{"formula": "Al2Ga3PAs4", "sg": "R3m, No. 160", "xc": "HSE06", "calculated direct gap Eg,dir [eV]": 1.937}
{"formula": "Tl2Al2SSe3", "sg": "P3m1, No. 156", "xc": "LDA", "V/N [Å³/atom]": 21.8}
{"formula": "BaLa2Ru", "sg": "R3m", "xc": "BEEF-vdW", "electronic DOS in a window of about ±0.2 eV centered on the Fermi energy [states/eV per atom]": 0.800, "mean Fermi velocity ⟨vF⟩ [10⁵ m/s]": 2.513}
{"formula": "GaNiPd2", "sg": "P4/mmm, No. 123", "xc": "r²SCAN", "heat of formation [eV/atom]": -0.38}
{"formula": "RhTa", "sg": "P2_1/m, No. 11", "xc": "SG4", "heat of formation [eV/atom]": -0.46}
{"formula": "Al3N2As", "sg": "I-4m2", "case": "on the lattice of Ga3N2As", "xc": "PBEsol", "electronic DOS in a window of about ±0.2 eV centered on the Fermi energy [states/eV per atom]": 0.130, "intraband plasma frequency ωp (E ∥ c) [eV]": 1.277, "⟨ρλ⟩ (orientational average) [10⁻¹⁶ Ω m²]": 51.62, "ρ0λ within the basal plane [10⁻¹⁶ Ω m²]": 39.15}
{"formula": "Ga3Ni3Co3ZrHf2", "sg": "Imm2, No. 44", "xc": "PET-OMat-S (machine-learned potential)", "V/N [Å³/atom]": 14.0}
{"formula": "Ba3In2As4", "sg": "C2/c", "xc": "PBEsol", "transverse elastic wave velocity in the polycrystal [km/s]": 1.891, "Debye temperature from elastic constants [K]": 199.0}
{"formula": "In2SiGeO7", "sg": "P2_1, No. 4", "xc": "r²SCAN+D3(BJ)", "electron band mass [m₀]": 0.32}
{"formula": "Ru2Ni2Sr2Si3Ge", "sg": "C2, No. 5", "xc": "r²SCAN", "electronic DOS in a window of about ±0.4 eV centered on the Fermi energy [states/eV per atom]": 0.388, "maximum phonon frequency at Γ (simulation cell) [cm^-1]": 418.0, "excess enthalpy over a mechanical mixture of I-4m2 SrNiRuGe2 and I-4m2 SrNiRuSi2 [meV/atom]": -2.311}
{"formula": "BaPtCdSn2", "sg": "Imm2", "xc": "r²SCAN+SOC", "calculated band gap Eg [eV]": 0.00}
{"formula": "InNa3I6", "sg": "R-3, No. 148", "xc": "PBEsol", "single-crystal elastic constant C33 [GPa]": 26.16, "single-crystal elastic constant C44 [GPa]": 7.44, "maximum phonon frequency at Γ (simulation cell) [cm^-1]": 148.0, "Poisson's ratio νH in the Hill approximation": 0.323, "longitudinal acoustic velocity (polycrystalline average) [km/s]": 2.194, "transverse elastic wave velocity in the polycrystal [km/s]": 1.121}
{"formula": "Ta3NbN2", "sg": "P3m1", "xc": "PBEsol", "remark": "without LO-TO splitting", "ω_max(Γ) [cm^-1]": 584}
{"formula": "K3F2Br", "sg": "Immm, No. 71", "case": "+3% uniaxial deformation along [100]", "xc": "r²SCAN+rVV10", "E(ε) − E(0) [meV/atom]": 1.479, "uniaxial stress σ (positive in tension) [GPa]": 0.637}
{"formula": "BiAlSr2O6", "sg": "I4/m, No. 87", "xc": "HSE06", "calculated band gap Eg [eV]": 2.48}
{"formula": "AuCaSrSb", "sg": "F-43m, No. 216", "case": "lattice fixed to that of SrCaAuBi", "xc": "AM05", "calculated band gap Eg [eV]": 0.43}
{"formula": "ZnMgLi2Sb2", "sg": "P-4m2, No. 115", "xc": "SOGGA", "remark": "without LO-TO splitting", "ω_max(Γ) [cm^-1]": 353}
{"formula": "La2O", "sg": "P4/mmm, No. 123", "xc": "HSE06", "electronic DOS in a window of about ±0.2 eV centered on the Fermi energy [states/eV per atom]": 0.757, "mean Fermi velocity ⟨vF⟩ [10⁵ m/s]": 5.129}
{"formula": "VCaB4", "sg": "P6/mmm, No. 191", "xc": "optB88-vdW", "V/N [Å³/atom]": 9.7}
{"formula": "In4GaAl3As8", "sg": "I-4m2", "xc": "PBEsol", "transverse elastic wave velocity in the polycrystal [km/s]": 2.559, "Debye temperature from elastic constants [K]": 289.1}
{"formula": "InNaSe2", "sg": "P-3m1, No. 164", "case": "-3% biaxial strain in (0001), no Poisson relaxation", "xc": "r²SCAN", "static k value": 13.5}
{"formula": "Ti6C3N2", "sg": "C2/m", "xc": "r²SCAN", "heat of formation [eV/atom]": -1.42}
{"formula": "HgSnMgPbTe4", "sg": "P2/m, No. 10", "xc": "PET-OMat-S (machine-learned potential)", "heat of formation [eV/atom]": -0.35}
{"formula": "Ga2SiSe", "sg": "I-42d, No. 122", "case": "+1% biaxial strain in (100), no Poisson relaxation", "xc": "LDA", "E(ε) − E(0) [meV/atom]": 1.935, "average in-plane normal stress (+ tensile, − compressive) [GPa]": 1.452}